Q: What does r2SCAN give for chalcopyrite CdGeAs2?
A: The V/N is 25.2 Å³/atom.